Calculated properties

With r2SCAN+rVV10, we obtain for Y5PdTe4 [I4/m, tetragonal] a minimum yttrium–palladium bond distance d_min of 2.76 Å and a minimum yttrium–tellurium bond distance d_min of 3.08 Å.

Calculations on C16H16N2S2 [P-1, triclinic] with r2SCAN+rVV10 yield a minimum hydrogen–nitrogen bond distance d_min of 1.02 Å, a minimum carbon–hydrogen bond distance d_min of 1.08 Å, a minimum carbon–nitrogen bond distance d_min of 1.33 Å, a distance between nearest carbon atoms of 1.39 Å and a minimum carbon–sulfur bond distance d_min of 1.68 Å.